r2SCAN+U predicts that MnInO3 (P-1) has a me* of 4.40 m_0.

r2SCAN+rVV10 gives orthorhombic Cs5AsSe4Cl2 (Amm2) a me* of 1.50 m_0.

r2SCAN+rVV10 predicts that Sr6Te5 (C2/m) has a me* of 0.53 m_0.

r2SCAN+rVV10 predicts that K2HgReCl8 (P2/m) has a me* of 2.80 m_0.

r2SCAN+rVV10 predicts that triclinic ZnC8O4F4·4H2O (P-1) has a me* of 6.50 m_0.

r2SCAN gives BeInF3 (Pnma) a me* of 0.55 m_0.

r2SCAN+rVV10 predicts that monoclinic USrK2Te4 (P2/m) has a me* of 3.30 m_0.

r2SCAN predicts that rhombohedral HgMgS2 (R-3m) has a me* of 0.37 m_0.

r2SCAN gives orthorhombic Y(CO3)(OH) (P2_12_12_1) a me* of 5.20 m_0.

r2SCAN gives monoclinic SnLi2SiS4 (Cm) a me* of 0.69 m_0.

r2SCAN+rVV10 gives tetragonal NpO2Br2 (I4/mmm) a me* of 2.30 m_0.

r2SCAN predicts that NaHg2IO6 (R-3) has a me* of 0.32 m_0.

r2SCAN predicts that trigonal PaS2O8Cl (P-3m1) has a me* of 5.10 m_0.

r2SCAN+rVV10 gives triclinic C9H14Cl4 (P-1) a me* of 5.10 m_0.

r2SCAN+rVV10 gives orthorhombic Au2TlRbS2 (Amm2) a me* of 0.52 m_0.

r2SCAN+rVV10 gives triclinic RhTl3F7 (P1) a me* of 6.90 m_0.

r2SCAN predicts that monoclinic CdLiFrO2 (C2/m) has a me* of 0.28 m_0.

r2SCAN predicts that monoclinic LiNaGe2F6 (C2/c) has a me* of 1.40 m_0.

r2SCAN+rVV10 predicts that monoclinic K3Rb2CsCl6 (C2/m) has a me* of 0.44 m_0.

r2SCAN gives monoclinic ZnBiF5 (P2_1/c) a me* of 0.77 m_0.

r2SCAN+U predicts that Li3CrCl6 (R-3) has a me* of 8.50 m_0.

r2SCAN predicts that Na2AgP2O7 (C2/c) has a me* of 38.00 m_0.

r2SCAN predicts that rhombohedral Ir3CoK4S8 (R-3m) has a me* of 0.86 m_0.

r2SCAN+U gives Co5AlO8 (R-3m) a me* of 1.10 m_0.